Computed values

## GeSe/PbBi$_{2}$Te$_{4}$ van der Waals heterostructure
HSE06 with a spin-orbit shift results
remark: unreliable, as it has next to no gap
calculated energy gap of PbBi$_{2}$Te$_{4}$: 0.449 eV
calculated energy gap of GeSe: 1.819 eV

## Y$_{2}$Ti$_{2}$O$_{5}$S$_{2}$ [I4/mmm, #139]
r2SCAN results
r.m.s. amplitude of thermal vibration of S along the c-axis at T = 298 K: 0.079 Å
square root of the mean-square displacement (MSD) of S along an axis normal to c at 298 K: 0.071 Å

## SrIrSb [Pnma]
r2SCAN results
magnitude of C$_{Q}$(Ir): 331 MHz
highest nuclear quadrupole resonance frequency of iridium: 166 MHz

## alpha-Ge, complex of a Ge vacancy and a Ge vacancy
HSE06 results
remark: another spin is within 0.1 eV
total magnetic moment in charge state -2: 2 Bohr magnetons

## CaAl2O4 [P63], holes
r²SCAN+SOC results
max. power factor/τ (T = 600 K): 7.6 ×10¹⁰ W/(m K² s)
max. power factor/τ (T = 900 K): 8.5 ×10¹⁰ W/(m K² s)

## Si$_{2}$N$_{2}$O [Cmc2$_{1}$, #36], complex of C substituting for N and antisite O on the N sublattice
HSE06 results
total magnetic moment in charge state +1: 1 Bohr magnetons
total magnetic moment in charge state -2: 0 Bohr magnetons

## Pd$_{6}$PtAu [C2/m, #12], 197Au Mössbauer spectrum
r2SCAN results
quadrupole splitting ΔE$_{Q}$ of Au: -0.13 mm/s
principal EFG component V$_{zz}$ at the Au site: -1.26 ×10²¹ V/m²
asymmetry parameter of the electric field gradient at Au: 0.06

## Mg$_{2}$Hf$_{3}$Pt$_{3}$ [P6$_{3}$/mcm, #193]
r2SCAN results
principal EFG component V$_{zz}$ at the Hf site: -10.6 ×10²¹ V/m²
magnitude of C$_{Q}$(Hf): 866 MHz
highest nuclear quadrupole resonance frequency of hafnium: 168 MHz
principal EFG component V$_{zz}$ at the Pt site: 12.4 ×10²¹ V/m²

## Ir$_{4}$Al [I4/m, #87], 193Ir Mössbauer spectrum
r2SCAN results
quadrupole splitting ΔE$_{Q}$ of Ir: 1.22 mm/s
principal EFG component V$_{zz}$ at the Ir site: 7.41 ×10²¹ V/m²
asymmetry parameter of the electric field gradient at Ir: 0.66

## Sr$_{2}$CaTe$_{3}$ [P$\bar{3}$m1, #164]
HSE06+SOC results
intrinsic thermopower at 900 K with a scattering rate proportional to the density of states: -188 uV/K

## ordered W$_{0.25}$Mo$_{0.75}$Te$_{0.5}$Se$_{1.5}$ [P3m1, #156], hole carriers
HSE06+SOC results
Seebeck coefficient at 900 K and a carrier concentration of 1e+18 cm⁻³: 16 uV/K

## EuTiF$_{6}$ [Fm$\bar{3}$m, #225]
r²SCAN shifted to the HSE06 gap results
η$_{max}$ of an ideal 0.5 μm thick solar cell (direct transitions only): 6.8 %